Computed values

AuCoP in No. 129 was studied in HSE06, where its density of states N(E) averaged over approximately E_F ± 0.2 eV equals 0.241 states/eV per atom.
Bi2NbHf3P2 in No. 156 was studied in PBEsol, where its lowest ω_opt(Γ) (< 0 if imaginary) equals 71.95 1/cm.
c-boron nitride (+1% uniaxial strain along [001]) was studied in PET-MAD-S 1.6 (machine-learned potential), where its strain energy per atom equals 1.225 meV per atom and its applied uniaxial stress (σ > 0 for tension) equals 6.673 GPa.
Within MACE-MPA-0 (machine-learned potential), MoTa2ZrSi2 in No. 8 is found to have a mean atomic volume of 16.3 A^3/atom.
Within HSE06, AuFeBa2N in No. 123 (remark: without LO-TO splitting) is found to have a highest-frequency Γ mode without LO–TO splitting of 580 1/cm.
Ca3NF3 in No. 11 was studied in PET-MAD-S 1.6 (machine-learned potential), where its heat of formation equals -3.12 eV/atom.
BiHgLiF6 in No. 143 (+1% uniaxial strain along [0001]) was studied in PBEsol, where its strain energy per atom equals 0.299 meV per atom and its applied uniaxial stress (σ > 0 for tension) equals 0.778 GPa.
TcNiPdSe6 in P312 was studied in LDA (remark: doubtful: a missing or small moment may come from starting with too little spin, or none), where its total magnetic moment per atom equals 0.00 μB per atom.
SrCu2Ge2 in I4/mmm was studied in SG4, where its density of states N(E) averaged over approximately E_F ± 0.2 eV equals 0.314 states/eV per atom.
CdZnAl2In2O8 in Cm was studied in HSE06, where its theoretical density equals 5.996 g/cc, its average nearest-neighbour interatomic distance equals 1.925 angstrom, its unit-cell edge length a equals 10.45 angstrom, its b-axis lattice constant equals 6.234 angstrom, its lattice parameter c equals 6.101 angstrom and its cell angle beta (conventional cell) equals 124.8 deg.
Within r2SCAN+D3(BJ)+SOC, Cs4Sr4AsPBi2 in I4mm is found to have a heat of formation of -0.92 eV/atom.
KLiO in Cmce (+0.75% shear strain between [100] and [010]) was studied in PBEsol (remark: doubtful: the cell may not be fully relaxed), where its lowest ω_opt(Γ) (< 0 if imaginary) equals -25.94 1/cm.